Simulation summary

Q: What does r2SCAN+rVV10 with HSE06 band edges give for iron diselenide (010) deposited on Te2SO7 (010)?
A: The ΔE_v (FeSe2 relative to Te2SO7) is 3.75 eV and the ΔE_c (FeSe2 relative to Te2SO7) is 0.48 eV.

Q: What does r2SCAN with HSE06 band edges give for the Nb_Ti defect in tetragonal perovskite TiPbO3 (remark: further charges may be stable)?
A: The (+/0) defect level above the top of the valence band is 2.93 eV and the (+/0) defect level below the bottom of the conduction band is 0.13 eV.

Task: estimate the r2SCAN meta-GGA result for the 197Au Mössbauer spectrum of Rb2K6Au2O in P-31m.
Answer: quadrupolar splitting for Au -0.57 mm/s, main component V_zz of the EFG tensor at Au -5.39 ×10²¹ V/m² and Au quadrupolar asymmetry parameter η_Q 0.00

Q: What does r2SCAN+SOC give for tetragonal PdMoV2 in P4/mmm, #123?
A: The magneto-crystalline anisotropy energy density K_MCA is -0.18 MJ/m³ and the magnetocrystalline anisotropy (MCA) is -0.032 meV per magnetic atom.

Task: estimate the r2SCAN meta-GGA result for PtIn3 in Pnma.
Answer: main component V_zz of the EFG tensor at Pt -2.75 ×10²¹ V/m² and Pt quadrupolar asymmetry parameter η_Q 0.72

Task: estimate the r2SCAN+SOC result for CaCo3Rh3As4 in P-6m2.
Answer: Co orbital magnetic moment (spin quantization axis along c) 0.041 μB and orbital moment μ_L of Co for spins parallel to the a axis 0.043 μB

Q: What does r2SCAN with HSE06 band edges give for the La_Ba defect in β-TiBa2O4 (crystallographic site 4e at (0.03, -0.0, 0.3), synthesis conditions most favoring the defect)?
A: The formation energy at the VBM for charge state +1 is -3.95 eV and the formation energy at the VBM for charge state 0 is 0.62 eV.

Q: What does r2SCAN with HSE06 band edges give for the Va_N defect in monoclinic NbCa2N3 in C2/c, #15 (crystallographic site 8f, atomic coordinates (0.14, 0.44, 0.06)) (remark: further charges may be stable)?
A: The 0–0 transition energy for hole capture starting from charge state +1 is 1.27 eV, the classical nonradiative hole-trapping barrier (defect charge +1 before capture) is 0.23 eV and the PL peak position for radiative hole capture by the +1 charge state is 0.71 eV.

Q: What does r2SCAN+SOC give for CaNiRh2B in P4/mmm?
A: The Rh orbital magnetic moment (spin quantization axis along c) is 0.011 μB, the orbital moment μ_L of Ni for spins parallel to the a axis is 0.018 μB and the orbital moment μ_L of Rh for spins parallel to the a axis is 0.018 μB.

Q: What does r2SCAN+rVV10 with HSE06 band edges give for lead selenide (110) deposited on cubic gallium nitride (110) (remark: this method missed its lab check)?
A: The ΔE_c (PbSe relative to GaN) is -1.28 eV.

Task: estimate the r2SCAN+rVV10 result for monoclinic Cs2N2F in C2/m, #12.
Answer: computed minimum direct energy gap 0.28 eV

Task: estimate the r2SCAN+SOC result for matlockite-type EuIF.
Answer: Eu orbital magnetic moment (spin quantization axis along c) -0.009 μB, I orbital magnetic moment (spin quantization axis along c) 0.004 μB and orbital moment μ_L of Eu for spins parallel to the a axis -0.004 μB